Within transition-state theory on ωB97M-V//PBE0-D3(BJ), the gas-phase reaction GaMe2(vinyl) → GaHMe2 + C2H2 (remark: not checked against measurements) is found to have a log10 k∞ (s⁻¹) at 200 °C of -11.3, a log10 k∞ (s⁻¹) at 300 °C of -7.0 and a log10 k∞ (s⁻¹) at 400 °C of -3.9.
Within transition-state theory on PBE0-D3(BJ), the gas-phase reaction Ge(NiPr2)4 → GeH(NiPr2)3 + iPrN=CMe2 (remark: not checked against measurements) is found to have a log10 k∞ (s⁻¹) at 200 °C of -15.1, a log10 k∞ (s⁻¹) at 300 °C of -10.1 and a log10 k∞ (s⁻¹) at 400 °C of -6.6.
the gas-phase reaction TaCl4(NHEt) → TaCl4(NH2) + C2H4 was studied in transition-state theory on ωB97M(2)//PBE0-D3(BJ) (remark: not checked against measurements), where its log10 k∞ (s⁻¹) at 200 °C equals -16.6, its log10 k∞ (s⁻¹) at 300 °C equals -11.2 and its log10 k∞ (s⁻¹) at 400 °C equals -7.4.
the gas-phase reaction Te(NHtBu)2 → Te(NH2)(NHtBu) + Me2C=CH2 was studied in transition-state theory on ωB97M-V//PBE0-D3(BJ) (remark: not checked against measurements), where its log10 k∞ (s⁻¹) at 200 °C equals -18.1, its log10 k∞ (s⁻¹) at 300 °C equals -12.6 and its log10 k∞ (s⁻¹) at 400 °C equals -8.7.
the gas-phase reaction Bi(NEt2)3 → Bi(NHEt)(NEt2)2 + C2H4 was studied in transition-state theory on PBE0-D3(BJ) (remark: not checked against measurements), where its log10 k∞ (s⁻¹) at 200 °C equals -13.8, its log10 k∞ (s⁻¹) at 300 °C equals -9.1 and its log10 k∞ (s⁻¹) at 400 °C equals -5.7.
the gas-phase reaction GeH3F → GeH2 + HF was studied in transition-state theory on CCSD(T)//PBE0-D3(BJ) (remark: not checked against measurements), where its log10 k∞ (s⁻¹) at 200 °C equals -14.8, its log10 k∞ (s⁻¹) at 300 °C equals -9.7 and its log10 k∞ (s⁻¹) at 400 °C equals -6.2.
Within transition-state theory on r2SCAN-D4//PBE0-D3(BJ), the gas-phase reaction Se(NiPr2)2 → SeH(NiPr2) + iPrN=CMe2 (remark: not checked against measurements) is found to have a log10 k∞ (s⁻¹) at 200 °C of -0.8, a log10 k∞ (s⁻¹) at 300 °C of 1.7 and a log10 k∞ (s⁻¹) at 400 °C of 3.4.
Within transition-state theory on CCSD(T)//PBE0-D3(BJ), the gas-phase reaction ZnCl(NHEt) → ZnCl(NH2) + C2H4 (remark: not checked against measurements) is found to have a log10 k∞ (s⁻¹) at 200 °C of -17.2, a log10 k∞ (s⁻¹) at 300 °C of -11.9 and a log10 k∞ (s⁻¹) at 400 °C of -8.1.
the gas-phase reaction Sn(nPr)Cl3 → SnHCl3 + propene was studied in transition-state theory on PBE0-D3(BJ) (remark: not checked against measurements), where its log10 k∞ (s⁻¹) at 200 °C equals -18.5, its log10 k∞ (s⁻¹) at 300 °C equals -12.9 and its log10 k∞ (s⁻¹) at 400 °C equals -8.9.
Within transition-state theory on ωB97M-V//PBE0-D3(BJ), the gas-phase reaction W(NtBu)2H(NMe2) → W(NtBu)2 + HNMe2 (remark: not checked against measurements; the saddle lies below the separated products; spin-contaminated) is found to have a log10 k∞ (s⁻¹) at 200 °C of -17.6, a log10 k∞ (s⁻¹) at 300 °C of -11.3 and a log10 k∞ (s⁻¹) at 400 °C of -6.8.
Within transition-state theory on ωB97M-V//PBE0-D3(BJ), the gas-phase reaction Pb(OEt)4 → PbH(OEt)3 + MeCHO (remark: not checked against measurements) is found to have a log10 k∞ (s⁻¹) at 200 °C of -7.4, a log10 k∞ (s⁻¹) at 300 °C of -3.8 and a log10 k∞ (s⁻¹) at 400 °C of -1.3.
Within transition-state theory on ωB97M-V//PBE0-D3(BJ), the gas-phase reaction Mo(NEtMe)4 → Mo(NHMe)(NEtMe)3 + C2H4 (remark: not checked against measurements) is found to have a log10 k∞ (s⁻¹) at 200 °C of -17.4, a log10 k∞ (s⁻¹) at 300 °C of -11.9 and a log10 k∞ (s⁻¹) at 400 °C of -8.1.
the gas-phase reaction WO2(NMe2)2 → WO2H(NMe2) + MeN=CH2 was studied in transition-state theory on r2SCAN-D4//PBE0-D3(BJ) (remark: not checked against measurements), where its log10 k∞ (s⁻¹) at 200 °C equals -9.7, its log10 k∞ (s⁻¹) at 300 °C equals -5.7 and its log10 k∞ (s⁻¹) at 400 °C equals -2.9.
Within transition-state theory on CCSD(T)//PBE0-D3(BJ), the gas-phase reaction BH2(NEtMe) → BH2(NHMe) + C2H4 (remark: not checked against measurements) is found to have a log10 k∞ (s⁻¹) at 200 °C of -27.2, a log10 k∞ (s⁻¹) at 300 °C of -19.9 and a log10 k∞ (s⁻¹) at 400 °C of -14.8.
Within transition-state theory on r2SCAN-D4//PBE0-D3(BJ), the gas-phase reaction Ga(NEtMe) → GaH + MeN=CHMe (remark: not checked against measurements; the saddle lies below the separated products) is found to have a log10 k∞ (s⁻¹) at 200 °C of -0.7, a log10 k∞ (s⁻¹) at 300 °C of 2.4 and a log10 k∞ (s⁻¹) at 400 °C of 4.1.
the gas-phase reaction Zr(tBu)(OMe)3 → ZrH(OMe)3 + Me2C=CH2 was studied in transition-state theory on r2SCAN-D4//PBE0-D3(BJ) (remark: not checked against measurements), where its log10 k∞ (s⁻¹) at 200 °C equals -1.1, its log10 k∞ (s⁻¹) at 300 °C equals 1.4 and its log10 k∞ (s⁻¹) at 400 °C equals 3.2.